(110) quaternary Heusler SnCoRhMn surface, film 6.4 angstroms in thickness / r2SCAN (remark: doubtful) / surface energy 1.68 J/m2
(110) tetragonal RhMo₂V₃ surface [P4/mmm], film 8.6 angstroms in thickness / r2SCAN / surface energy 2.72 J/m2
(11-20) trigonal Al₃Cu₂Ag₃ surface [P3m1], film 7.1 angstroms in thickness / EAM (force field) / surface energy 1.19 J/m2
(010) monoclinic Ga₂La₃Ge₄ surface [C2/m], film 8.5 angstroms in thickness / HSE06 (remark: doubtful: it includes the strain energy of another functional's geometry) / surface energy 0.75 J/m2
(100) orthorhombic GaIn₄Te₄Se surface [Imm2], film 4.3 angstroms in thickness / HSE06 (remark: doubtful: it includes the strain energy of another functional's geometry) / surface energy 0.21 J/m2
(110) tetragonal ordered InAs₀.₅Sb₀.₅ surface [I-42d], film 6.7 angstroms in thickness / r2SCAN+SOC (remark: doubtful: it includes the strain energy of another functional's geometry) / surface energy 0.53 J/m2
YVO3 [Pnma], (001) surface, 7.8 Å film / HSE06 (remark: doubtful: it includes the strain energy of another functional's geometry) / surface energy 1.55 J/m2
(10-10) hexagonal In₈Co surface [P-62m], film 20.2 angstroms in thickness / r2SCAN / surface energy 0.50 J/m2